First-principles data

Compound, Symmetry, Case, Theory, Remark, Result
Sn₂SiGe₃, Cm, -, SevenNet-l3i5 (machine-learned potential), without LO-TO splitting, maximum zone-center phonon frequency (no LO-TO splitting) 340 1/cm
ilmenite-type LiAsO3, R-3, "neutral Li vacancy, 40-atom cell", LDA, -, total magnetization of the cell 0.999 μ_B; maximum local spin moment 0.072 μ_B
LiTiO₂, -, "slab cut parallel to the (001) plane, about 8 Å thick, with Ni for the outermost Ti", HSEsol, -, maximum local spin moment 1.705 μ_B
TiSi, Cmmm, "(100) surface, 10.8 Å film", PBE, -, work function 3.9 eV
Ge₃SSeTe, Cm, -, SCAN, doubtful: it includes the strain energy of another functional's geometry, heat of formation -0.1 eV atom⁻¹
ordered In₂S₂.₅Se₀.₅, C2, "neutral sulfur on the selenium site, 40-atom cell, from the pure elements", PBE, doubtful: it includes the strain energy of another functional's geometry, E_f -0.2 eV
ZrW₂, Fd3̄m, -, RPBE, -, density of states within about 0.4 eV of the Fermi energy 0.489 states/eV per atom
CsTlClI, P4mm, -, PBEsol, -, average volume per atom 44 Å^3/atom
ZrTi₂NbN₄(112̄0) slab, R3m, 7.7 Å film, PBEsol, -, mean nearest-neighbour distance 2.048 angstrom; slab thickness d between the centres of the outermost atoms 6.245 angstrom; shortest interatomic contact 1.945 angstrom
CsHg₂, Fd3̄m, "tin dopant on a mercury site, 25% Sn", WC, doubtful, density of states within about 0.4 eV of the Fermi energy 0.481 states/eV per atom
PtSeTe, P3m1, "phosphorus dopant on a selenium site, 25% P", rev-vdW-DF2, -, density of states within about 0.4 eV of the Fermi energy 0.321 states/eV per atom
Hf3NbN4, Pm-3m, "Se substituting for N (next to 4 Hf and 2 Nb), 6.25% Se", r2SCAN, -, density of states within about 0.4 eV of the Fermi energy 0.333 states/eV per atom